DFT-r2SCAN predicts that tetragonal Sc₂Ba₂P₂N in I4/mmm (remark: doubtful: it relaxed to a cell whose proportions differ from the given one's by over 8%) has a volume of 28.7 Å³/atom.
DFT-r2SCAN gives trigonal MgKSbCl₆ in P312 (remark: without LO-TO splitting) a highest zone-center phonon frequency of 290 cm-1.
AM05 gives tetragonal PtIr₂Ti₃ in P4/mmm (ε_biax = +2.4% in the (001) plane) a density of states within about 0.2 eV of the Fermi level of 1.093 states/eV per atom, an energy relative to the unstrained cell of 16.22 meV/atom and a mean in-plane stress, positive in tension of 5.863 GPa.
DFT-r2SCAN predicts that hexagonal BaSb in P6̄m2 has an elastic constant C33 of 51.64 GPa, an elastic constant C44 of 16.52 GPa, a Poisson's ratio (Hill average) of 0.273, a longitudinal speed of sound in a polycrystal of 3.180 km/s, a transverse speed of sound in a polycrystal of 1.777 km/s and an elastic Debye temperature of 167.2 K.
DFT-PBEsol predicts that Ti5Te in C2/m (on the lattice of Zr5Te) has a density of states within about 0.2 eV of the Fermi level of 1.545 states/eV per atom.
DFT-PBEsol gives triclinic ordered In₀.₅Al₀.₂₅Ga₀.₂₅Se in P1 a calculated band gap of 0.48 eV.
DFT (LDA) gives Ti2MoCu in Fm-3m (remark: without LO-TO splitting) a highest zone-center phonon frequency of 259 cm-1.
DFT-PBEsol gives tetragonal Ni₃LaSi in P4mm (lattice parameters set to LaPd₃Si values) a calculated band gap of 0.00 eV.
DFT-PBEsol gives trigonal PdLiNaF₆ in P312 a bulk modulus of 32 GPa.
DFT-r2SCAN gives tetragonal CuCo₄Y₅ in P4/mmm a density of 6.258 g/cm³, a mean distance to the nearest neighbour of 2.925 Å, a lattice constant a of 3.406 Å, a lattice constant c of 17.01 Å and a mean distance from the Y site to its first shell of neighbours of 3.038 Å.
DFT-HSE06 gives ReO3-type WO₃ (+2.25% shear, axes [001] and [110]) (remark: without LO-TO splitting) a highest zone-center phonon frequency of 589 cm-1.
DFT-r2SCAN gives triclinic PbZr₂Ca₂GeO₁₀ in P1 (remark: doubtful: the cell and its end members may not have kept one structure) an energy of mixing from CaZrGeO5 and CaZrPbO5 in the P-1 structure of 19.83 meV/atom.